DFT results

r2SCAN+rVV10 predicts that a free-standing (011) slab of monoclinic (P21/c) Hf0.5Zr0.5O2 with 8 cation layers (interleaved Hf and Zr planes, top and bottom surfaces each with 3 H2O adsorbed per 38 Å² cell) (remark: not checked against measurements; sensitive to the arrangement of H) has an average bond length of 3-fold coordinated O at the surface with the higher vacuum level of 2.08 angstrom, a mean Bader charge on O atoms coordinated to 3 cations on the higher-vacuum-level face of -1.30 e, an average cation–OH bond length for OH coordinated to 1 cation on the higher-vacuum-level face of 2.10 angstrom, an average Bader charge of OH bonded to 1 cation on the surface with the higher vacuum level of -0.70 e, a mean length of the bonds from μ_2-OH to cations on the higher-vacuum-level face of 2.16 angstrom and an avg. Bader charge of 2-fold cation-coordinated OH on the slab face with higher E_vac of -0.69 e.

r2SCAN+rVV10 gives a free-standing (111) film of 5 cation layers cut from cubic P-43m ZrO2 (at -6% biaxial strain, bare, held to its symmetry) (remark: not checked against measurements; keeps its phase only while its symmetry is held) an average M–O_3c bond length on the positive polar face of 2.13 angstrom, an average Bader charge on O atoms bonded to 3 cations at the positively polarized surface of -1.33 e, an average M–O_4c bond length on the positive polar face of 2.17 angstrom and an average Bader charge on O atoms bonded to 4 cations at the positively polarized surface of -1.35 e.

r2SCAN+rVV10 gives a polar o-phase (Pca21) HfO2 (001) film with 6 layers of metal ions and vacuum on both sides (polar c axis, 26 Å² surface cell with 4 H2O adsorbed per face and 1 H⁺ moved from the P+ face to the P− face) (remark: not checked against measurements) a mean bond length of oxygen with 3 cation neighbours on the negatively polarised face of 2.10 angstrom, a mean Bader charge q_B of oxygen with 3 cation neighbours at the negatively polarised face of -1.32 e, a mean bond distance to the cation for 1-coordinate OH on the negatively polarised face of 2.15 angstrom, a mean net charge from Bader analysis of OH with 1 cation neighbour on the polarisation's negative face of -0.68 e, a mean bond length ⟨d⟩ between OH and its 2 cation neighbours on the face with negative bound charge of 2.15 angstrom and an avg. Bader partial charge of OH (bound to 2 cations, negative polar surface) of -0.68 e.